orthorhombic hafnium oxide (HfO2) in Pca2_1, Sc-Si pair (Sc_Hf–Si_Hf), charge 0, spin 1/2, about C1 symmetry, nucleus: O with 1 Si at 1.86 Å and 2 Hf at 2.09 to 2.21 Å, 2.28 Å from the atom with the most spin by HSE06 (remark: a lower, rearranged state exists; the electron may be partly the host's own) -> isotropic ¹⁷O hyperfine coupling a -38.6 MHz, axial ¹⁷O hyperfine coupling b (A∥ = a + 2b) -30.1 MHz, quadrupole coupling eQVzz/h of ¹⁷O -2.94 MHz, field-gradient asymmetry η 0.32, net spin on the atom (in its Voronoi cell) 0.175 electrons, net s spin on the atom (in its PAW sphere) 0.006 electrons